First-principles data

| Formula | Space group | System | Functional | Result |
|---|---|---|---|---|
| La2AlN3 | C2/c, #15 | - | DFT (r2SCAN) | square root of the per-axis mean-square displacement (MSD) of La at 0 K 0.034 Å; square root of the per-axis mean-square displacement (MSD) of Al at 0 K 0.042 Å; square root of the per-axis mean-square displacement (MSD) of N at 0 K 0.060 Å |
| Gd2Mo2O7 | I41/a | - | r2SCAN+U | square root of the per-axis mean-square displacement (MSD) of Gd at 0 K 0.034 Å; square root of the per-axis mean-square displacement (MSD) of Mo at 0 K 0.031 Å; square root of the per-axis mean-square displacement (MSD) of O at 0 K 0.056 Å |
| Ba2Se3 | Cmc21, #36 | at 300 K | r2SCAN+rVV10 | lattice thermal conductivity κL of an individual 100 nm crystallite along the a axis 0.61 W m-1 K-1; κL along b in a single 100 nm grain 0.55 W m-1 K-1; phonon thermal conductivity in the c direction inside one 100 nm grain 0.66 W m-1 K-1 |
| Ti3Ni4Bi2Sb2 | I-42m | - | DFT (r2SCAN) | ordinary refractive index 4.625; nc 4.649 |